First-principles data

- ordered In0.25Ga0.75As0.375P0.125Sb0.5 (Fmm2): r²SCAN formation energy referenced to the P-4m2 phases of InGa3P2Sb2 and InGa3As2Sb2 0.327 meV per atom